DFT results

vdW-DF3-opt2 predicts that NbRh2Pt in P4/mmm, no. 123 has a density of states within about 0.4 eV of the Fermi level of 0.591 states/eV per atom.

DFT (LDA) gives AgAl in Fmm2, no. 42 a density of states within about 0.4 eV of the Fermi level of 0.358 states/eV per atom.